perovskite BaZrO3 with 1 Ba replaced by Ca in a supercell of 8 formula units, stress-free, space group Pm, pseudocubic axes a ≤ b ≤ c by r²SCAN+rVV10 (remark: not checked against measurements; the perovskite cell's tilts and polarity may come from its cation order) -> average cation–anion–cation bond angle between linked octahedra 169.8 °, maximum absolute deviation of the lattice angles α, β, γ from 90° 0.1 °